DFT results

Calculations on PuNi5 (P6/mmm) with r²SCAN yield a L* (CIELAB colour) of 84, a color coordinate a* of -3, a yellowness (b*) of 4 and a C*ab of 5.
Calculations on La₃Pd₂Sb₄ (C2/m) with r2SCAN+rVV10 yield a L* (CIELAB colour) of 74, a color coordinate a* of 0.00, a yellowness (b*) of 3 and a C*ab of 3.
With r²SCAN, we obtain for BaZn₅ (Cmcm) a L* (CIELAB colour) of 82, a color coordinate a* of -2, a yellowness (b*) of 0.00 and a C*ab of 2.
With r²SCAN, we obtain for CaScCu2Ga2 (P-3m1) a L* (CIELAB colour) of 76, a color coordinate a* of 1, a yellowness (b*) of 6 and a C*ab of 6.